Computed values

compound & symmetry & system & functional & remark & overall energy of reaction per atom etched [eV] \\
\hline
bulk TiO2 & I41/amd & etch reaction TiO2(s) + 4 CH3COOH(g) → Ti(CH3COO)4(g) + 2 H2O(g) & rev-vdW-DF2//r2SCAN+rVV10 & only r2SCAN+rVV10 has a lab check's verdict; the last uptake includes an O atom's return to its site & 0.40 \\